First-principles data

AgBSe2 (space group C2/m, no. 12) by r²SCAN+rVV10 and r²SCAN -> strongest infrared line 771 cm-1, strongest infrared line's intensity 936 km/mol, total infrared intensity 1051 km/mol, highest polar longitudinal frequency 819 cm-1
CuC6H8O4·2H2O (space group P-1, no. 2) by r²SCAN+rVV10 and HSE06 -> strongest infrared line 2935 cm-1, strongest infrared line's intensity 5324 km/mol, total infrared intensity 15733 km/mol, highest polar longitudinal frequency 3231 cm-1
Zn4Te3Se (space group P-43m, no. 215) by r²SCAN+rVV10 and r²SCAN -> strongest infrared line 184 cm-1, strongest infrared line's intensity 606 km/mol, total infrared intensity 1190 km/mol, highest polar longitudinal frequency 218 cm-1
RbLiO (space group Pnma, no. 62) by DFT (r2SCAN) -> strongest infrared line 582 cm-1, strongest infrared line's intensity 330 km/mol, total infrared intensity 1062 km/mol, highest polar longitudinal frequency 681 cm-1
ReGaSi (space group P4/nmm, no. 129) by DFT (r2SCAN) -> strongest infrared line 280 cm-1, strongest infrared line's intensity 1644 km/mol, total infrared intensity 3015 km/mol, highest polar longitudinal frequency 482 cm-1
HfNF (space group P21/c, no. 14) by DFT (r2SCAN) -> strongest infrared line 493 cm-1, strongest infrared line's intensity 1010 km/mol, total infrared intensity 3652 km/mol, highest polar longitudinal frequency 854 cm-1
Cs2P2S6 (space group Immm) by r²SCAN+rVV10 and r²SCAN -> strongest infrared line 535 cm-1, strongest infrared line's intensity 1032 km/mol, total infrared intensity 2490 km/mol, highest polar longitudinal frequency 688 cm-1
spinel Lu2MnS4 by r²SCAN and HSE06 -> strongest infrared line 190 cm-1, strongest infrared line's intensity 1779 km/mol, total infrared intensity 2915 km/mol, highest polar longitudinal frequency 342 cm-1